## SiH$_2$F on Co/Si-terminated CoSi(100)
rev-vdW-DF2 results
net adsorbate charge (Bader partitioning of the electron density): 0.02 e
ΔΦ$_{ads}$ at an area of 1.17 nm² per adsorbate: 0.19 eV
highest unscaled harmonic adsorbate frequency ω$_{max}$: 2085 cm⁻¹

## 3C-carborundum, silicon-site antimony (SbSi), charge +1, no free-carrier scattering, 1e20 defects/cm³
PBEsol (partly with r²SCAN force constants) + T-matrix and Boltzmann transport results
remark: the same calculation in r2SCAN missed its lab check on dopants that give free carriers; the defect's scattering is probably a little low; from a small supercell, whose images affect the defect strongly
avg. phonon-defect scattering rate (ΔIFC only, f = 2 THz): 0.014 ns⁻¹
avg. phonon-defect scattering rate (ΔIFC only, f = 3 THz): 0.11 ns⁻¹
avg. phonon-defect scattering rate (ΔIFC only, f = 4 THz): 0.52 ns⁻¹
avg. phonon-defect scattering rate (ΔIFC only, f = 6 THz): 5.6 ns⁻¹
avg. phonon-defect scattering rate (ΔIFC only, f = 8 THz): 37 ns⁻¹
avg. phonon-defect scattering rate (ΔIFC only, f = 12 THz): 11 ns⁻¹

## a-InGaZnO$_4$ (cooling rate 270 K/ps), O atom (bonded to 2 In and 1 Zn; 2.81 Å from the defect) at interstitial H (charge +1; as a hydroxyl; nearest metals Ga at 2.3 Å, Ga at 2.7 Å, Zn at 2.7 Å, In at 2.8 Å and Zn at 3.0 Å)
LAK on r²SCAN geometries results
remark: such values missed their lab check; a learned potential made the glass
¹⁷O NMR quadrupolar coupling parameter C_Q: 4.52 MHz

## rutile TiO$_2$/SnO$_2$ (100) superlattice, 1 and 3 cation planes in turn, stress-free, space group P2, the ideal rutile cell's axes, single domain at 0 K and fixed strain
LDA results
remark: the same calculation in r2SCAN+rVV10 missed its lab check; undoped rutile TiO2 comes out much too soft
smallest principal static dielectric constant ε$_s$,min: 15.0
middle principal value of the diagonalised static permittivity tensor: 18.0
static relative permittivity ε$_r$ (maximum principal value): 21.0

## clean AlN(10-10), band of the Al-N stretch of NH bonded to Al and N (mixed with the skeletal bend at NH2 bonded to Al and N; one mode per cell) at the reacting site after the step N2H4(g) → N2H3* + H* (at two bonded surface atoms (bare Al and bare N)), 1.2 nm² cell
rev-vdW-DF2 results
remark: not checked against measurements; the product may have lower forms
I$_{IR}$ per cell (E ⊥ surface): 4.1 km/mol

## bare Pnma-NiSi(010) (shortest cell edge along b), C atom (bonded to O and S, and to Si of the surface) of intact adsorbed COS, coverage 0.89 per nm²
RPBE ΔSCF on r²SCAN+rVV10 geometries results
remark: its lab check passed, but had no case like this; the thin slab distorts; the surface is metastable, as it has a lower form
C 1s core-level binding energy relative to E$_F$ (calibrated against one experimental peak): 284.84 eV

## amorphous indium-gallium oxide (3:1 In:Ga), O atom (bonded to 1 In and 2 Ga; 3.18 Å from the defect) at interstitial H (charge +1; as a hydroxyl; nearest metals Ga at 2.4 Å, In at 2.5 Å, Ga at 2.5 Å, In at 2.6 Å and In at 3.3 Å)
LAK on r²SCAN geometries results
remark: such values missed their lab check; a learned potential made the glass
¹⁷O NMR quadrupolar coupling parameter C_Q: 4.83 MHz

## Ti(HCl)(NH2)CpCl2 adsorbed on N/Ti-terminated TiN(100)
rev-vdW-DF2 results
remark: some starts fell apart, so it may be short-lived
r(Ti–N) within the adsorbate: 2.06 Å